Computed values

crystal & space group & theory & result \\
\hline
KMoO(PO$_4$)Cl & P4/nmm & r²SCAN+U & Neel temperature 4.3 K; mean field temperature 10 K; Curie Weiss temperature -3.9 K; magnon bandwidth 7.0 meV; fastest magnon speed 4.8 km/s \\
KMn(PO4)2 & P-1 & r²SCAN+U & magnetisation 0.16 T \\